First-principles data

B3LYP+SOC predicts that Cu4In4Te3SeS4 (P1) (remark: doubtful: the k-mesh, or the interpolation on it, may be too coarse) has an excess enthalpy over a mechanical mixture of P1 CuInSeS and P1 CuInTeS of 5.890 meV per atom.
DFT (PBEsol) predicts that Cu4In4TeSe3S4 (P1) has an excess enthalpy over a mechanical mixture of P1 CuInSeS and P1 CuInTeS of 9.614 meV per atom.